DFT results

crystal  method  remark  Ea relative to separately adsorbed reactants [eV]
surface reaction between RuF₅* and AlH₃* giving AlH₃F* and RuF₄* on ruthenium (0001)  r2SCAN+rVV10//rev-vdW-DF2  the same calculation in rev-vdW-DF2 missed its lab check  0.28
reaction MoCp(CO)2(NO)* + O* → Mo(CO)2(NO)* + cyclo[CH(O)CHCHCHCH]* on Mo(111)  rev-vdW-DF2  this method missed its lab check; only an estimate, as no saddle converged  2.26